[GGA-PBE] Pt: average DOS within approximately ±0.4 eV of the Fermi level = 1.497 states/eV per atom, polarization-averaged intraband plasma energy = 8.850 eV, direction-averaged resistivity scaling figure of merit (ρ_0λ) = 3.485 10⁻¹⁶ Ω m² [measured: plasma energy 5.1 eV]
[r2SCAN+D3(BJ)] TiTaCN [No. 160], Bi_{Ti}, 1 in every 13 substituted: average DOS within approximately ±0.4 eV of the Fermi level = 0.309 states/eV per atom
[GGA-PBE] ZrTaSi2 [No. 166], Hf_{Zr}, 1 in every 7 substituted: average DOS within approximately ±0.4 eV of the Fermi level = 0.510 states/eV per atom
[GGA-PBE] ZrCuSiP [No. 129]: average DOS within approximately ±0.4 eV of the Fermi level = 0.167 states/eV per atom
[LDA] L12 NbZn3 [No. 221], neutral V_{Nb}, simulation box of 32 atoms: average DOS within approximately ±0.4 eV of the Fermi level = 0.414 states/eV per atom
[r²SCAN] HfRh3 [No. 221], Ti_{Hf}, 1 in every 8 substituted: average DOS within approximately ±0.4 eV of the Fermi level = 0.801 states/eV per atom
[r2SCAN+rVV10] PdNiAuAg [No. 8] (remark: doubtful): average DOS within approximately ±0.4 eV of the Fermi level = 0.652 states/eV per atom, spin polarization near E_F = -53.61 %
[PBE+D3] Si2CGe [No. 160], neutral Si_{C} (next to 3 Ge and 1 Si), simulation box of 32 atoms: average DOS within approximately ±0.4 eV of the Fermi level = 0.150 states/eV per atom
[r²SCAN] hexagonal close-packed Ti: average DOS within approximately ±0.4 eV of the Fermi level = 1.070 states/eV per atom
[GGA-PBEsol] KBa2Nb3O9 [P-3m1]: average DOS within approximately ±0.4 eV of the Fermi level = 0.201 states/eV per atom
[optB88-vdW] TaNbAsP [No. 44]: average DOS within approximately ±0.4 eV of the Fermi level = 0.222 states/eV per atom
[GFN1-xTB (tight binding)] NbW2MoS8 [No. 156], neutral V_{W} (site 1 of 2), simulation box of 36 atoms: average DOS within approximately ±0.4 eV of the Fermi level = 0.279 states/eV per atom
[r2SCAN+rVV10] HfTa4C5 [No. 12]: average DOS within approximately ±0.4 eV of the Fermi level = 0.264 states/eV per atom
[r2SCAN+rVV10] GeSi2C2Sn [P3m1], B substituting for C (site 1 of 4), 1 in 12: average DOS within approximately ±0.4 eV of the Fermi level = 0.072 states/eV per atom
[GGA-PBEsol] NaCu2 [No. 227]: average DOS within approximately ±0.4 eV of the Fermi level = 0.282 states/eV per atom
[PW91] HfZr2Ti2N5 [C2/m], neutral Ti vacancy, 30-atom cell: average DOS within approximately ±0.4 eV of the Fermi level = 0.268 states/eV per atom
[GGA-PBE] Nb4MnC2S4 [No. 10]: average DOS within approximately ±0.4 eV of the Fermi level = 0.451 states/eV per atom, spin polarization near E_F = -12.54 %, maximum atom-resolved spin moment = 1.649 μB
[r²SCAN] HfTa2NbC4 [Cmmm], neutral Ta-on-Nb antisite, 32-atom cell: average DOS within approximately ±0.4 eV of the Fermi level = 0.286 states/eV per atom
[GGA-PBE] Zr4CN3 [No. 65], O_{N} (site 2 of 2), 1 in every 12 substituted: average DOS within approximately ±0.4 eV of the Fermi level = 0.293 states/eV per atom
[GGA-PBEsol] MgSc [C2/m]: average DOS within approximately ±0.4 eV of the Fermi level = 1.290 states/eV per atom, mixing energy relative to Sc and Mg in the P63/mmc structure = 13.60 meV atom⁻¹
[GGA-PBEsol] B2 RuAl [Pm-3m], As substituting for Al, 1 in 16: average DOS within approximately ±0.4 eV of the Fermi level = 0.667 states/eV per atom
[LDA] CaF2-type CoSi2: average DOS within approximately ±0.4 eV of the Fermi level = 0.352 states/eV per atom
[r²SCAN] LaPd2Ge2 [I4/mmm], neutral La-on-Pd antisite, 25-atom cell: average DOS within approximately ±0.4 eV of the Fermi level = 0.430 states/eV per atom
[GGA-PBEsol] Sc6CdIn [No. 187], neutral Cd_{i}, simulation box of 24 atoms: average DOS within approximately ±0.4 eV of the Fermi level = 1.244 states/eV per atom
[optB88-vdW] Hf2SSe2Te [No. 156], As_{Te}, 1 in every 4 substituted (remark: doubtful: the average over energy may be far from the value at the Fermi level itself, and can even change the other way): average DOS within approximately ±0.4 eV of the Fermi level = 0.178 states/eV per atom
[r²SCAN] CaCu5 [P6/mmm], neutral Cu interstitial, 36-atom cell: average DOS within approximately ±0.4 eV of the Fermi level = 0.383 states/eV per atom
[r²SCAN] Ta3W2Cr3N4 [No. 99]: average DOS within approximately ±0.4 eV of the Fermi level = 0.335 states/eV per atom
[GGA-PBE] TiNbSi4 [No. 22], neutral V_{Si} (10-fold site), simulation box of 36 atoms: average DOS within approximately ±0.4 eV of the Fermi level = 0.347 states/eV per atom
[r²SCAN] rock-salt TiC: average DOS within approximately ±0.4 eV of the Fermi level = 0.134 states/eV per atom
[LDA] WSiGe [No. 65], Ga_{Si}, 1 in every 12 substituted: average DOS within approximately ±0.4 eV of the Fermi level = 0.207 states/eV per atom
[r2SCAN+D3(BJ)] WMo2VS8 [No. 25], As_{S} (next to 1 Mo and 2 W), 12.5% As doping (remark: doubtful): average DOS within approximately ±0.4 eV of the Fermi level = 0.459 states/eV per atom
[r2SCAN+D3(BJ)-ATM] Hf3TaNb2N6 [No. 156], S_{N} (site 1 of 6), 5.56% S doping: average DOS within approximately ±0.4 eV of the Fermi level = 0.298 states/eV per atom